DFT results

orthorhombic BiMg2VO6 in Pnma, no. 62
functional: DFT (r2SCAN)
shear modulus of elasticity: 43 GPa
Young's modulus (Y): 111 GPa

tetragonal ScHfAsP in P4/nmm, no. 129, (001) surface, slab: large
functional: RPBE
RPBE ΔE_ads(*H): 1.02 eV
energy of adsorption of CO (GGA-RPBE): -0.44 eV
RPBE ΔΔE_ads (H − CO): 1.46 eV

wurtz-stannite Li2CdSnS4
functional: HSE06+D3
net spin moment: 0.00 μB per atom

monoclinic K3Sc7Zr3Se15 in Cm, no. 8
functional: DFT (PBEsol)
net spin moment: 0.00 μB per atom

hexagonal Cu3HfTa3O11 in P63/m, no. 176
functional: r²SCAN+U
mean atomic volume: 11.9 Å³ per atom

rhombohedral Zn3BePoTe3 in R3m, no. 160
functional: r²SCAN+rVV10
calculated direct band gap: 1.39 eV

rhombohedral CoAl2VO6 in R3, no. 146, (10-14) surface
functional: DFT (r2SCAN)
remark: may be polar
γ_surf: 1.26 J m-2

SmCo2P2 in P4/nmm
functional: DFT (r2SCAN)
incompressibility: 161 GPa

monoclinic Dy15H4O15F11 in Cm, no. 8
functional: DFT (r2SCAN)
calculated density: 8.30 g/cm³
formation energy with respect to competing phases: 7 meV per atom

monoclinic NiVO4 in C2/c, no. 15
functional: r²SCAN+U
shear modulus of elasticity: 54 GPa
Young's modulus (Y): 136 GPa

rhombohedral KBe6I13 in R-3, no. 148, (21-31) surface
functional: r²SCAN+rVV10
γ_surf: 0.26 J m-2

monoclinic LiBiTiO4 in P2/c, no. 13
functional: r²SCAN+rVV10
calculated density: 6.33 g/cm³
formation energy with respect to competing phases: 50 meV per atom
cohesive energy (E_coh): 5.34 eV atom⁻¹

trigonal Zr2CS2 in P-3m1, no. 164
functional: DFT (r2SCAN)
calculated density: 4.48 g/cm³
formation energy with respect to competing phases: 179 meV per atom
cohesive energy (E_coh): 6.36 eV atom⁻¹
total DOS at the Fermi energy: 0.16 per eV per atom

monoclinic Ta2MoTe6 in C2/m, no. 12
functional: r²SCAN+D4
mean atomic volume: 27.4 Å³ per atom

triclinic Cu9O8(O2) in P-1, no. 2
functional: r²SCAN+U+rVV10
ΔEf: -0.70 eV atom⁻¹

AgNi2O4 in P2/m, (11-2) surface
functional: DFT (r2SCAN)
γ_surf: 0.64 J m-2

B2SeS in R3m, gap: HSE06, wavelength: 589, thickness: 500
functional: r²SCAN with independent particles and HSE06's gap
spread of the absorption onset energy E_onset between polarisations: 0.08 eV
α(589 nm): 0.00 per μm
theoretical maximum solar cell efficiency for a film 500 nm thick: 0.0 %
IPA optical dielectric constant: 6.34
Abbe no.: 23.6

monoclinic Ta2Te3 in C2/m, no. 12
functional: r²SCAN+D4
net spin moment: 0.00 μB per atom

monoclinic SrCaI4 in P2/c, no. 13, (110) surface
functional: r²SCAN+rVV10
ionization potential (IP): 6.69 eV

tetragonal KHfTa16Bi2 in P4mm, no. 99
functional: r²SCAN+rVV10
net spin moment: 0.00 μB per atom

Al3PSe3 in Cmc21
functional: DFT (r2SCAN)
calculated density: 3.51 g/cm³
formation energy with respect to competing phases: 19 meV per atom
cohesive energy (E_coh): 4.02 eV atom⁻¹

tetragonal Mg4Rh2AgAuSb4 in I-4, no. 82
functional: r²SCAN+rVV10
incompressibility: 88 GPa

orthorhombic TlO(OH) in Cmc21, no. 36, (010) surface
functional: r²SCAN+rVV10
γ_surf: 0.44 J m-2

orthorhombic Ta17SbN30 in Amm2, no. 38
functional: DFT (r2SCAN)
mean atomic volume: 12.8 Å³ per atom

orthorhombic Mg3Zn12GeF32 in Cmmm, no. 65
functional: r²SCAN+rVV10
self-trapping energy EST of a hole: 1.60 eV
hole polaron level above the VBM: 3.15 eV

monoclinic SiTe in P21/c, no. 14
functional: r²SCAN+rVV10
calculated density: 4.46 g/cm³
formation energy with respect to competing phases: 58 meV per atom
cohesive energy (E_coh): 3.68 eV atom⁻¹

ZrZn3 in Pm-3m, (211) surface
functional: DFT (r2SCAN)
work function Φ: 3.69 eV

tetragonal ZnSiN2 in P-4m2, no. 115, argon in an interstitial position (Ar_i)
functional: r²SCAN, against HSE06's band edges
donor level below the CBM: 2.46 eV
ionization energy of the deepest defect level, measured from the nearer band edge: 1.66 eV

cubic ZrSeS in F-43m, no. 216
functional: r²SCAN+rVV10
ΔEf: -1.67 eV atom⁻¹

orthorhombic LaTaO4 in Pbca, no. 61
functional: r²SCANh
calculated direct band gap: 4.13 eV
calculated fundamental gap including spin–orbit effects: 4.12 eV
calculated density: 7.70 g/cm³
formation energy with respect to competing phases: 19 meV per atom

orthorhombic Li2GeSe3 in Cmc21, no. 36
functional: DFT (r2SCAN)
calculated density: 3.70 g/cm³
formation energy with respect to competing phases: 15 meV per atom
cohesive energy (E_coh): 3.33 eV atom⁻¹

LiY2AgTe4 in P3m1
functional: r²SCAN+rVV10
calculated Eg: 1.06 eV